Computed values

formula, case, method, remark, result
pristine InP(110) surface, "etch step *InF + F2(g) → *InF-F + F (on 1 P), where F is shared with In (F2 splitting its F-F bond; once the site has reacted with 1 F2), in-plane supercell area: 1.47 nm2", RPBE//r²SCAN+rVV10, not checked against measurements; a barrierless path may exist; a higher saddle may lie on the way; a lower path may exist; the saddle covers only a later part of the step; the saddle covers only part of the step, reverse barrier 0.01 eV
homogeneous gas-phase protolytic reaction between SiF4 and (CH3)2NNH2 producing SiF3NHN(CH3)2 and HF, -, ωB97M-V//ωB97X-D3(BJ), -, reaction enthalpy at 298 K 62.9 kJ/mol; Gibbs energy of reaction at 100 °C and 1 bar 67.5 kJ/mol; Gibbs energy of reaction at 200 °C and 1 bar 69.3 kJ/mol; Gibbs energy of reaction at 300 °C and 1 bar 71.0 kJ/mol; Gibbs energy of reaction at 400 °C and 1 bar 72.7 kJ/mol
reaction Al(CH3)3* → Al(CH3)2* + CH3* on Al-terminated γ-TiAl(110) precovered with 6.6 I per nm², periodic surface cell of 1.37 square nanometres, optB88-vdW//rev-vdW-DF2, "the same calculation in rev-vdW-DF2 missed its lab check on clean surfaces' barriers; the saddle has no imaginary mode on a rigid slab; the surface itself rearranges; the layer rearranges into a higher form than its reference, and a lower one may exist; may include a further rebuilding of the surface; getting through the layer probably has a higher barrier; it binds differently on the clean surface", "energy of the transition state less that on the clean surface, both relative to the gas 2.38 eV"
diamond-cubic germanium, "Mo on a lattice site, at the measured lattice, charge 0, spin 1, about Td symmetry, nucleus: Ge with 4 Ge at 2.45 Å, 4.03 Å from the atom with the most spin, mean of 12 alike", HSE06 hybrid DFT, the isotropic part lacks core polarization, isotropic ⁷³Ge hyperfine coupling a -5.71 MHz; axial ⁷³Ge hyperfine coupling b (A∥ = a + 2b) -0.28 MHz
amorphous phase of SrTiO3, "reaction Sr-O + NH3 → Sr-NH2 + H-O of one molecule with one Sr-O bond, lowest value found among bonds of this type", r²SCAN+rVV10, this method missed its lab check on reaction energies; a learned potential made the glass; the search is unsure in glasses with a metal; the attacked bond doesn't fully break, "reaction energy (from the free gas and the empty glass, negative if favourable) 0.08 eV"
Hf_Ge-doped rutile-type GeO2 (P42/mnm) at 2.08% Ge-site occupancy (7.5×10^20 cm^-3), "periodic dopants in the neutral charge state, lattice vectors of the r2SCAN-relaxed undoped host, spin-orbit effects omitted", TASK on r²SCAN geometries, not checked against measurements, "dopant scattering potential for electrons (rms matrix element times cell volume, between states 0.62 Å⁻¹ apart and 1.07 eV from the band edge) 16 eV Å³"
amorphous phase of La2Si2O7, "one Kr atom, at the bottleneck of one simulation cell, centered 1.75 Å from the nearest atom of the unperturbed glass, shortest guest–host contact Kr···O 2.71 Å", r²SCAN on r²SCAN+rVV10 geometries, "not checked against measurements; a learned potential made the glass; bonds of the glass change; what the saddle joins is unconfirmed; one of the path's saddles is unconfirmed, so the barrier may be too low; a lower path may be missing", "barrier to permeation (highest point of the easiest path through the glass, relative to the free gas) 3.72 eV; barrier to diffusion (highest point of the easiest path through the glass, relative to the lowest site) 2.75 eV"
adsorbed bismuth cluster of 3 atoms on clean RuAl(110), "lowest-energy structure found, unreacted with the surface", DFT (PBEsol), the same calculation in r2SCAN+rVV10 missed its lab check, binding energy per atom against isolated adatoms (positive if bound) 0.05 eV; energy to detach one atom as an isolated adatom 0.05 eV; binding energy per atom against free atoms (positive if bound) 4.25 eV